Simulation summary

formula & space group & case & method & remark & result \\
\hline
InGaPAs & P-4m2 & +1.5% biaxial strain in the (001) plane & PET-MAD-S 1.6 (machine-learned potential) & - & frequency of the lowest Γ-point optical mode (negative values denote imaginary frequencies) 54.13 cm⁻¹ \\
hcp Cu & - & - & PBEsol & - & frequency of the lowest Γ-point optical mode (negative values denote imaginary frequencies) 109.1 cm⁻¹ \\
Ga3 N5 Y2 & Immm & - & PET-MAD-S 1.6 (machine-learned potential) & - & frequency of the lowest Γ-point optical mode (negative values denote imaginary frequencies) -286.9 cm⁻¹ \\
Ba2AgInO4 & P4/mmm & - & SevenNet-0 (machine-learned potential) & - & frequency of the lowest Γ-point optical mode (negative values denote imaginary frequencies) 50.21 cm⁻¹ \\
ordered CsCl₀.₅Br₀.₅ & P4/mmm & +2.4% biaxial strain in the (001) plane & LDA & - & frequency of the lowest Γ-point optical mode (negative values denote imaginary frequencies) 38.96 cm⁻¹ \\
Ti2NbN3 & C2/m & - & LDA & - & frequency of the lowest Γ-point optical mode (negative values denote imaginary frequencies) 108.7 cm⁻¹ \\
Cd2SeTe & P3m1 & +1.5% biaxial strain in the (0001) plane & PET-OMat-S (machine-learned potential) & - & frequency of the lowest Γ-point optical mode (negative values denote imaginary frequencies) 32.66 cm⁻¹ \\
Zn2SSe & P-4m2 & - & PBEsol & - & frequency of the lowest Γ-point optical mode (negative values denote imaginary frequencies) 69.47 cm⁻¹; orientationally averaged electronic relative permittivity ε_r,∞ 6.722; orientationally averaged refractive index in the long-wavelength limit 2.593 \\
ordered MoSe₁.₂₅Te₀.₇₅ & Pm & -1.5% biaxial strain in the (001) plane, other dimensions held & r²SCAN+D3(BJ)-ATM & - & frequency of the lowest Γ-point optical mode (negative values denote imaginary frequencies) 23.70 cm⁻¹ \\
ReO3-type WO₃ & - & +3% biaxial strain in the (001) plane & PBEsol & - & frequency of the lowest Γ-point optical mode (negative values denote imaginary frequencies) -392.3 cm⁻¹ \\
HgF2 & P42/mnm & - & PBEsol & - & frequency of the lowest Γ-point optical mode (negative values denote imaginary frequencies) 37.07 cm⁻¹ \\
Cd1 F1 Mg1 N1 & P3m1 & at 6 GPa & MACE-MPA-0 (machine-learned potential) & - & frequency of the lowest Γ-point optical mode (negative values denote imaginary frequencies) 64.37 cm⁻¹ \\
NiCdO4 & Imma & - & LDA & - & frequency of the lowest Γ-point optical mode (negative values denote imaginary frequencies) -35.95 cm⁻¹ \\
F3 Li2 Na1 & Immm & - & SevenNet-l3i5 (machine-learned potential) & - & frequency of the lowest Γ-point optical mode (negative values denote imaginary frequencies) -39.31 cm⁻¹ \\
Hf1 N2 W1 & P-6m2 & at 8 GPa & PBEsol & - & frequency of the lowest Γ-point optical mode (negative values denote imaginary frequencies) 108.2 cm⁻¹ \\
ordered AlP₀.₅As₀.₅ & R3m & +1% biaxial strain in the (0001) plane & PBEsol & - & frequency of the lowest Γ-point optical mode (negative values denote imaginary frequencies) 86.25 cm⁻¹; orientationally averaged electronic relative permittivity ε_r,∞ 8.960 \\
CdCl2-type CoCl₂ & R-3m & +1.6% uniaxial strain along [11-20], other dimensions held & vdW-DF-C09 & - & frequency of the lowest Γ-point optical mode (negative values denote imaginary frequencies) 163.6 cm⁻¹ \\
Mn4CoP & P4/mcc & - & MACE-MPA-0 (machine-learned potential) & - & frequency of the lowest Γ-point optical mode (negative values denote imaginary frequencies) 78.03 cm⁻¹ \\
CSi3O8 & C2/m & - & SevenNet-l3i5 (machine-learned potential) & doubtful: it relaxed to a cell whose proportions differ from the given one's by over 8% & frequency of the lowest Γ-point optical mode (negative values denote imaginary frequencies) -362.5 cm⁻¹ \\
Ge1 Mg1 N2 & R-3m & - & PBEsol & - & frequency of the lowest Γ-point optical mode (negative values denote imaginary frequencies) 213.1 cm⁻¹; orientationally averaged electronic relative permittivity ε_r,∞ 6.226; orientationally averaged refractive index in the long-wavelength limit 2.495; linear birefringence (e-ray index minus o-ray index) -0.205 \\
wurtzite MgTe & P6₃mc & +1.6% uniaxial strain along [0001] & PBE & - & frequency of the lowest Γ-point optical mode (negative values denote imaginary frequencies) 40.08 cm⁻¹; orientationally averaged electronic relative permittivity ε_r,∞ 5.542; orientationally averaged refractive index in the long-wavelength limit 2.354; linear birefringence (e-ray index minus o-ray index) 0.028 \\
Al2 Cu1 Ir1 & Cmmm & - & LDA & - & frequency of the lowest Γ-point optical mode (negative values denote imaginary frequencies) 43.81 cm⁻¹ \\
Co1 Ni1 Si4 & P4/mmm & +2% biaxial strain in the (001) plane, other dimensions held & PBEsol & - & frequency of the lowest Γ-point optical mode (negative values denote imaginary frequencies) 169.4 cm⁻¹ \\
zinc-blende FeN & - & +0.8% uniaxial strain along [110] & PET-OMat-S (machine-learned potential) & - & frequency of the lowest Γ-point optical mode (negative values denote imaginary frequencies) 604.7 cm⁻¹ \\